DFT-PBE gives Hf1 O6 Pb2 Ti1 (P4/mmm) a V/N of 13.5 A^3/atom.